Calculated properties

Formula	Symmetry	Theory	Atomic volume [A^3/atom]
FrKNaSb	P-3m1	DFT (PBEsol)	41.7